Within rev-vdW-DF2, an ordered monolayer of the aminosilane C22H49NSi (O-H* + R-SiMe2(NMe2) → O-SiMe2R* + HNMe2, R = octadecyl) on hydroxylated α-Al2O3(0001), with 15.3 bridging OH per nm² (3.41 molecules per nm², 2 per cell) (remark: this kind of calculation missed its lab check) is found to have a monolayer thickness (from the uncoated surface's top atom to the molecules', not counting H) of 17.6 Å.
Within r2SCAN+rVV10, iPrOH adsorbed on α-quartz SiO2(0001) with 9.7 geminal silanols per nm² (coverage 0.70 per nm², intact) is found to have a deformation energy of the surface of 0.31 eV, a deformation energy of the adsorbate of 0.02 eV, an interaction energy of the deformed adsorbate and surface of -1.08 eV and a nonlocal dispersion term of the adsorption energy of -0.21 eV.